First-principles data

At the RPBE level, Cu substituting for Ti at the Σ3 (112)[1-10] symmetric tilt grain boundary in rock-salt TiN (one solute atom per 0.88 nm²) (remark: not checked against measurements) shows an E_seg,min (from a substitutional site in bulk TiN, negative if bound) of -0.85 eV.